Simulation summary

| Formula | System | Theory | Remark | Result |
|---|---|---|---|---|
| SiO2 on (110) silicon (model 2) | Si dangling bond (backed by three Si, a centre of the Pb family) near the interface, 2.2 Å into the Si from interface 2 | TASK | one site in one model; shallow levels aren't counted | preferred charge state for a Fermi level at the Si valence-band edge 0.00 e; stable charge state with the Fermi level at the conduction band minimum of Si -1 e |
| Al-doped polar orthorhombic Hf0.5Zr0.5O2 (Pca2₁) with Al on 12.5% of cation sites and charge-compensating vacancies on 3.12% of O sites | (111) film at 0% biaxial strain, one quasi-random Hf14Zr14Al4O62 cell, single domain, axis 1 the long one and 3 along the polarization as counted from fluorite | r²SCAN+rVV10 | not checked against measurements; the polar phase is strongly distorted; a more distorted form of the stress-free polar phase is lower; linear only in small strains | second-order elastic constant C44 74 GPa; second-order elastic constant C55 36 GPa; second-order elastic constant C66 72 GPa |
| the aqueous cleavage of the Sn-O bond of Sn(CH3)(OH)2-OSn(OH)2CH3 (a cluster model of a tin-oxo resist) by HF2⁻ | 3 further explicit waters, etchant at 1 mol/L, a path on which the metal first binds the new group | ωB97M-V/SMD//B3LYP-D4 | this method missed its lab check; in ωB97M-V/SMD it lies below a neighboring minimum, so is no barrier from that side; includes the metal's uptake of water; the metal may hold too few waters; forms with a further bridge, which can be much lower, were left out | free energy of TS1 (Sn–F formation with H transfer) relative to the isolated reactants at 25 °C 7.5 kJ mol⁻¹ |
| non-crystalline In–Ga–Zn oxide with [In]:[Ga]:[Zn] = 1:4:1 | Ga atom (bonded to 4 O; 3.19 Å from the defect) at interstitial H (charge -1; as a hydroxyl; nearest metals Ga at 2.4 Å, Ga at 2.5 Å, In at 2.6 Å, Ga at 2.7 Å and In at 2.9 Å) | r²SCAN | not checked against measurements; a learned potential made the glass; metals trap two of the electrons, and in HSE06 such forms are almost never as stable as charge +1; includes a lasting rearrangement of the glass; without the cell's charged background, about 0.2 eV higher per unit of positive charge; with the core hole its sign may differ | initial-state Ga 1s core-level binding energy shift relative to the Ga average in the defect-free film -0.17 eV; change in the atom's initial-state Ga 1s binding energy on introducing the defect -0.47 eV |